First-principles data

* HfZrO4 (space group Pc), N on O's site, on the O site with 2 Hf + 2 Zr neighbours at a mean 2.19 Å, net spin 0 μB at charge +7 and 1 μB at charge +6, in a metastable form at charge +6: DD-r2SCAN (remark: it has rearranged away from the named sites; one charge is never the lowest (negative U); an unsure charge correction; a lower structure may be missing) (7+/6+) defect level above the top of the valence band 4.11 eV, (7+/6+) defect level below the bottom of the conduction band 2.22 eV
* monoclinic ZrO2 (space group P21/c), Nb on Zr's site next to a vacancy of O, in its lowest form at each charge: DFT-r2SCAN (remark: not checked against measurements) (0/−) defect level above the top of the valence band 3.82 eV, linear pressure coefficient of ε(0/-1) − E_VBM 24 meV/GPa, pressure coefficient of the (0/-1) transition level relative to the conduction band, as depth below the CBM -23 meV/GPa
* cubic SrTiO3 (space group Pm-3m), Be on Ti's site: DD-RSH-CAM (2+/+) defect level above the top of the valence band 1.60 eV, (2+/+) defect level below the bottom of the conduction band 2.67 eV, (+/2−) defect level above the top of the valence band 1.61 eV, (+/2−) defect level below the bottom of the conduction band 2.66 eV
* cubic boron arsenide (space group #216), manganese on the boron site, net spin 3 μB at charge +1 and 4 μB at charge 0: HISS (remark: may be a broken-symmetry spin state; this method missed its lab check) (+/0) defect level above the top of the valence band 0.07 eV, (+/0) defect level below the bottom of the conduction band 2.08 eV
* cubic boron nitride, titanium on the boron site, net spin 0 μB at charge +1 and 1 μB at charge 0: HISS (remark: this method missed its lab check) (+/0) defect level above the top of the valence band 3.42 eV, (+/0) defect level below the bottom of the conduction band 3.24 eV
* 4H-silicon carbide, vanadium on the silicon site paired with a vacant silicon site, in its lowest form at each charge: DD-r2SCAN (remark: the spin is unsure; not checked against measurements) (−/2−) defect level above the top of the valence band 2.56 eV, linear pressure coefficient of ε(-1/-2) − E_VBM 2 meV/GPa, pressure coefficient of the (-1/-2) transition level relative to the conduction band, as depth below the CBM 1 meV/GPa
* cubic scandium oxide, aluminum on the scandium site, on the Sc site with 6 O neighbours at a mean 2.12 Å, net spin 1 μB at charge +1 and 0 μB at charge 0, in a metastable form at charge +1: HISS (remark: the host itself traps this carrier about as well; this method missed its lab check) (+/0) defect level above the top of the valence band 0.84 eV, (+/0) defect level below the bottom of the conduction band 5.81 eV
* alpha-Al2O3 (space group R-3c), B on O's site: DD-RSH-CAM (remark: a charge may not be stable; the host's gap may be too wide) (4+/3+) defect level above the top of the valence band 3.75 eV, (4+/3+) defect level below the bottom of the conduction band 6.24 eV
* low quartz (silica), carbon–lithium complex (C_O–Li_i), net spin 1 μB at charge 0 and 0 μB at charge -1: HISS (remark: this method missed its lab check) (0/−) defect level above the top of the valence band 5.15 eV, (0/−) defect level below the bottom of the conduction band 3.83 eV
* anatase titanium dioxide (space group #141), nitrogen on the oxygen site, net spin 0 μB at charge +7 and 1 μB at charge +6: DD-r2SCAN (remark: it has rearranged away from the named sites; the same atoms are lower as another defect; one charge is never the lowest (negative U); an unsure charge correction) (7+/6+) defect level above the top of the valence band 1.95 eV, (7+/6+) defect level below the bottom of the conduction band 2.02 eV
* cubic indium oxide, zinc–vacancy complex (Zn_In–Va_In), on the In site with 6 O neighbours at a mean 2.18 Å and the In site with 6 O neighbours at a mean 2.19 Å, net spin 0 μB at charge -2 and 1 μB at charge -3, in a metastable form at charge -2: DFT-HSE06 (remark: one charge is never the lowest (negative U); the pair isn't bound at some charges) (2−/3−) defect level above the top of the valence band 2.39 eV, (2−/3−) defect level below the bottom of the conduction band 0.22 eV
* AlN (aluminum nitride), calcium–vacancy complex (Ca_Al–Va_N), net spin 1 μB at charge +1 and 0 μB at charge 0: DFT-r2SCAN (remark: this method missed its lab check) (+/0) defect level above the top of the valence band 1.27 eV, (+/0) defect level below the bottom of the conduction band 3.63 eV